Simulation summary

| formula | space group | case | theory | remark | result |
|---|---|---|---|---|---|
| β-Si3N4 | P63/m | interstitial Pt, net spin 1 μB at charge +1 and 0 μB at charge 0 | HISS | the carrier changes its orbital on the way; one vibration describes it poorly; from an extrapolated curve; such barriers missed their lab check, and real ones can be far lower | classical hole capture barrier at charge 0 from the configuration coordinate diagram 0.58 eV |
| alpha-quartz SiO2 | P3221 | Fe on Si's site, net spin 3 μB at charge +1 and 4 μB at charge 0 | HISS | such barriers missed their lab check, and real ones can be far lower | classical hole capture barrier at charge 0 from the configuration coordinate diagram 0.03 eV; Marcus barrier for hole capture in charge state 0 0.04 eV |
| monoclinic hafnium dioxide | - | Na on the Hf site, N↑ − N↓ equivalent to 2 μB at q = +1 and 1 μB at q = 0 | DD-r²SCAN | the same atoms are lower as another defect; one vibration describes it poorly; the host also self-traps holes; from an extrapolated curve; such barriers missed their lab check, and real ones can be far lower | classical hole capture barrier at charge 0 from the configuration coordinate diagram 0.02 eV; Marcus barrier for hole capture in charge state 0 0.03 eV |
| 4H-silicon carbide | - | Cu on the Si site, at a hexagonal (h) Si lattice site, total spin moment 1 μB in the -2 charge state and 0 μB in the -3 charge state | DD-r²SCAN | such barriers missed their lab check, and real ones can be far lower | classical electron capture barrier at charge -2 from the configuration coordinate diagram 0.09 eV; Marcus barrier for conduction-band electron capture by the -2 charge state 0.09 eV |
| wurtzite GaN | P63mc | Cu on Ga's site, net spin 3 μB at charge +1 and 2 μB at charge 0 | HISS | the carrier changes its orbital on the way; such barriers missed their lab check, and real ones can be far lower | classical hole capture barrier at charge 0 from the configuration coordinate diagram 0.00 eV; Marcus barrier for hole capture in charge state 0 0.00 eV |
| monoclinic InGaZnO4 (IGZO) | P2/m, #10 | O-site vacancy, with an ordered cation distribution, O site with local environment 3 In + 1 Zn, mean neighbour distance 2.12 Å, net spin moment 0 μB when the charge is +2 and 1 μB when it is +1, in a metastable geometry when it is +2 | HISS | one charge is never the lowest (negative U); from an extrapolated curve; such barriers missed their lab check, and real ones can be far lower | classical electron capture barrier at charge +2 from the configuration coordinate diagram 0.02 eV; Marcus barrier for conduction-band electron capture by the +2 charge state 0.02 eV; Marcus barrier for hole capture in charge state +1 1.26 eV |
| diamond cubic silicon | - | interstitial C complexed with interstitial O, N↑ − N↓ equivalent to 1 μB at q = +1 and 0 μB at q = 0 | DFT-HSE06 | such barriers missed their lab check, and real ones can be far lower | classical electron capture barrier at charge +1 from the configuration coordinate diagram 1.18 eV; Marcus barrier for conduction-band electron capture by the +1 charge state 1.07 eV; classical hole capture barrier at charge 0 from the configuration coordinate diagram 0.25 eV; Marcus barrier for hole capture in charge state 0 0.20 eV |
| diamond-cubic germanium | - | substitutional Nb dopant, N↑ − N↓ equivalent to 1 μB at q = 0 and 2 μB at q = -1 | DFT-HSE06 | such barriers missed their lab check, and real ones can be far lower | classical hole capture barrier at charge -1 from the configuration coordinate diagram 0.12 eV; Marcus barrier for hole capture in charge state -1 0.11 eV |
| zinc-blende GaAs | F-43m | vacancy of As, net spin 1 μB at charge 0 and 0 μB at charge -1 | HISS | one charge is never the lowest (negative U); one vibration describes it poorly; such barriers missed their lab check, and real ones can be far lower | classical electron capture barrier at charge 0 from the configuration coordinate diagram 0.00 eV; Marcus barrier for conduction-band electron capture by the 0 charge state 0.00 eV; Marcus barrier for hole capture in charge state -1 0.03 eV |
| monoclinic gallia | - | interstitial N, net spin moment: 1 μB for charge +2, 2 μB for charge +1, metastable defect configuration for charge +2 | HISS | the host also self-traps holes; such barriers missed their lab check, and real ones can be far lower | classical hole capture barrier at charge +1 from the configuration coordinate diagram 0.00 eV; Marcus barrier for hole capture in charge state +1 0.00 eV |
| α-aluminium oxide | - | interstitial Rh, N↑ − N↓ equivalent to 1 μB at q = +2 and 2 μB at q = +1 | DFT-r2SCAN | the carrier changes its orbital on the way; such barriers missed their lab check, and real ones can be far lower | classical electron capture barrier at charge +2 from the configuration coordinate diagram 0.87 eV; Marcus barrier for conduction-band electron capture by the +2 charge state 1.00 eV; Marcus barrier for hole capture in charge state +1 0.43 eV |
| CuAu-I ordered InGaAs2 | P-4m2, #115 | Pt on the Ga site, N↑ − N↓ equivalent to 0 μB at q = +1 and 1 μB at q = 0 | DD-r²SCAN | the spin is unsure; from an extrapolated curve; such barriers missed their lab check, and real ones can be far lower | classical electron capture barrier at charge +1 from the configuration coordinate diagram 0.40 eV |
| baddeleyite (zirconium oxide) | - | In on the Zr site, N↑ − N↓ equivalent to 2 μB at q = +1 and 1 μB at q = 0 | DD-r²SCAN | the same atoms are lower as another defect; the host also self-traps holes; from an extrapolated curve; such barriers missed their lab check, and real ones can be far lower | classical hole capture barrier at charge 0 from the configuration coordinate diagram 0.02 eV; Marcus barrier for hole capture in charge state 0 0.02 eV |
| wurtzite AlN | P63mc | Zr on Al's site, net spin 0 μB at charge +1 and 1 μB at charge 0 | HISS | from an extrapolated curve; such barriers missed their lab check, and real ones can be far lower | classical electron capture barrier at charge +1 from the configuration coordinate diagram 0.18 eV |
| cubic indium(III) phosphide | F-43m, #216 | Au on the In site, N↑ − N↓ equivalent to 1 μB at q = -1 and 0 μB at q = -2 | DD-r²SCAN | from an extrapolated curve; such barriers missed their lab check, and real ones can be far lower | classical hole capture barrier at charge -2 from the configuration coordinate diagram 1.17 eV |